[r2SCAN] amorphous In-Ga oxide (In:Ga = 1:5), O atom (bonded to 3 Ga; 3.61 Å from the defect) at an O vacancy with two H 3.9 and 4.1 Å away (charge 0; as two H on metals; the missing O was bonded to 3 Ga; the metals nearest to the vacant site are Ga at 2.1 Å, Ga at 2.1 Å, Ga at 2.8 Å, Ga at 2.9 Å and Ga at 2.9 Å) (remark: not checked against measurements; a learned potential made the glass; includes a lasting rearrangement of the glass; with the core hole its sign may differ): initial-state O 1s binding-energy shift (relative to its element's mean in the defect-free film) = 0.32 eV, initial-state O 1s binding-energy shift (relative to the same atom without the defect) = -0.20 eV
[ωB97M-V//ωB97X-D3(BJ)] oxidative addition reaction Ir(CH2CHCH2)(CO)3 + CH4 → IrH(CH2CHCH2)(CH3)(CO)3 in the gas phase: Eckart tunneling factor at the highest transition state (100 °C) = 1.9, Eckart tunneling factor at the highest transition state (200 °C) = 1.5, Eckart tunneling factor at the highest transition state (300 °C) = 1.3, Eckart tunneling factor at the highest transition state (400 °C) = 1.2
[HISS] alpha-gallium mononitride, Ga vacancy defect neighboring Ca replacing Ga (VGa–CaGa), net spin 2 μB at charge -2 and 1 μB at charge -3 (remark: one charge is never the lowest (negative U); the pair isn't bound at some charges; this method missed its lab check): transition level above valence band (-2/-3) = 2.48 eV, transition level below conduction band (-2/-3) = 1.58 eV
[B3LYP-D4/C-PCM] first intermediate in the aqueous cleavage of the Ge-Ge bond of Ge(GeH3)(OH)2-GeH3 (a cluster model of germanium) by F⁻, no further explicit waters, etchant at 1 mol/L, associative path; at this point: adduct: Ge-Ge distance (bond to the leaving group) = 2.444 Å, Ge-F distance (new bond) = 2.090 Å, angle between the new bond and the bond to the leaving group = 85 degrees